First-principles data

With r²SCAN, we obtain for a neutral v_C center in C4Sc3 (space group P4/mnc, No. 128) (site 4e at 0 0 0.46, C-rich) an E_form of 0.32 eV.

With HSE06, we obtain for a F_O center in LaO9Ta3 (space group C2/m, No. 12) (site 4i at 0.32 0 0.0) a (+1/0) thermodynamic transition level above the valence band edge of 3.79 eV and a (+1/0) thermodynamic transition level below the conduction band edge of 0.00 eV.

Calculations on a Ge_i center in GeO5Pb3 (space group P21, No. 4) with r²SCAN with HSE06 band edges (remark: further charges may be stable) yield a zero-phonon line (ZPL) for hole capture at q = +3 of 1.92 eV, a lattice reorganization energy λ (h⁺ capture, initial q = +3) of 1.15 eV, an avg. phonon energy (h⁺ capture at q = +3) of 44 meV, a ΔEb (classical, nonradiative hole capture, q = +3) of 0.13 eV, an emission maximum assuming radiative hole capture by a center of charge +3 of 0.78 eV and a PL band width W(300 K) for hole capture by the +3 state of 0.64 eV.

Calculations on a H_i center in palladium tetrafluoride (space group Fdd2, No. 43) with HSE06 yield a (+1/0) thermodynamic transition level above the valence band edge of 1.25 eV and a (+1/0) thermodynamic transition level below the conduction band edge of 1.73 eV.